Computed values

monoclinic ZrO2 [P21/c], interstitial Zr, charge -1, spin 1/2, about C1 symmetry, nucleus: Zr with 6 O at 2.13 to 2.48 Å and 2 Zr at 2.63 to 2.67 Å, part of the defect, 2.67 Å from the atom with the most spin
functional: HSE06
remark: not checked against measurements
quadrupole coupling eQVzz/h of ⁹¹Zr: -56.7 MHz
field-gradient asymmetry η: 0.63

monoclinic ordered Hf₀.₅Zr₀.₅O₂ [Pc, No. 7], N on the O site, polar orthorhombic phase, Hf and Zr in alternate (001) planes, charge +2, spin 1/2, on the O site with 2 Hf and 1 Zr at a mean 2.11 Å, about C1 symmetry, nucleus: Zr with 7 O at 2.02 to 2.45 Å, 3.25 Å from the atom with the most spin
functional: r²SCAN on HSE06 geometries
quadrupole coupling eQVzz/h of ⁹¹Zr: -56.5 MHz
net spin on the atom (in its Voronoi cell): 0.009 electrons